DFT-PBEsol gives a neutral Va_Si center (site 2 of 2) in ordered Sn1.5Ge0.5SiN4 [No. 6] (28-atom host supercell) (remark: doubtful: the moment doesn't fit the electron count, so bands are partly filled on this k-mesh) a total spin magnetic moment of the cell of 2.5 μB and a maximum site-projected spin moment of 0.608 μB.
PBE0 gives an Al_Si center in β-trisilicon tetranitride (1 out of 12) (remark: doubtful) a total spin magnetic moment of the cell of 0.500 μB and a maximum site-projected spin moment of 0.232 μB.
DFT (r2SCAN) predicts that Cd substituting for Ga in InGaAl2O6 [R3] (1 in 4) has a total spin magnetic moment of the cell of 1 μB and a maximum site-projected spin moment of 0.116 μB.
WC predicts that a N_O center (next to 1 Hf and 2 Zr) in ordered Hf0.25Zr0.5Ti0.25O2 [No. 21] (12.5% N-doped) has a total spin magnetic moment of the cell of 1 μB and a maximum site-projected spin moment of 0.539 μB.
DFT-PBEsol predicts that Hf substituting for La in La2O2Se [P-3m1] (1 in 12) (remark: doubtful) has a total spin magnetic moment of the cell of 0.332 μB and a maximum site-projected spin moment of 0.011 μB.
DFT (r2SCAN) gives a C_P center in F3PY2 [No. 65] (1 out of 4) a total spin magnetic moment of the cell of 1 μB and a maximum site-projected spin moment of 0.364 μB.
DFT-PBEsol predicts that a neutral Va_K center in dipotassium tetrachloroplatinate [No. 123] (28-atom host supercell) has a total spin magnetic moment of the cell of 0.999 μB and a maximum site-projected spin moment of 0.147 μB.
DFT-PBEsol predicts that a N_O center (site 1 of 4) in ordered Ge0.5Si0.5O2 [No. 4] (1 out of 16) has a total spin magnetic moment of the cell of 1 μB and a maximum site-projected spin moment of 0.534 μB.
optB88-vdW gives a S_F center in calcium difluoride [No. 225] (1 out of 16) a total spin magnetic moment of the cell of 1 μB and a maximum site-projected spin moment of 0.682 μB.
rev-vdW-DF2 predicts that an Al_Ge center (site 3 of 4) in ordered GeS0.25Se0.75 [No. 6] (1 out of 16) (remark: doubtful) has a total spin magnetic moment of the cell of 0.109 μB and a maximum site-projected spin moment of 0.014 μB.
DFT-PBEsol gives a neutral Va_N center (site 1 of 3) in Al2B3N5 [No. 5] (30-atom host supercell) a total spin magnetic moment of the cell of 1 μB and a maximum site-projected spin moment of 0.070 μB.
revPBE gives a neutral Li vacancy in LiSrTiH6 [F-43m] (36-atom cell) a total spin magnetic moment of the cell of 3 μB and a maximum site-projected spin moment of 0.528 μB.
DFT (r2SCAN) predicts that a Pb_Na center in eitelite C2MgNa2O6 (1 out of 8) has a total spin magnetic moment of the cell of 0.999 μB and a maximum site-projected spin moment of 0.202 μB.
DFT-PBEsol gives a neutral Cd vacancy in CdAl2Se4 [Fd-3m] (28-atom cell) (remark: doubtful: the moment doesn't fit the electron count, so bands are partly filled on this k-mesh) a total spin magnetic moment of the cell of 1.345 μB and a maximum site-projected spin moment of 0.093 μB.
DFT (r2SCAN) gives a P_Se center (4-fold site) in potassium tetraselenoantimonate [No. 161] (1 out of 16) a total spin magnetic moment of the cell of 1 μB and a maximum site-projected spin moment of 0.289 μB.
PBE+rVV10L predicts that Bi substituting for Se (site 3 of 3) in In3GaTeSe3 [P3m1] (1 in 12) (remark: doubtful: the moment doesn't fit the electron count, so bands are partly filled on this k-mesh) has a total spin magnetic moment of the cell of 0.586 μB and a maximum site-projected spin moment of 0.081 μB.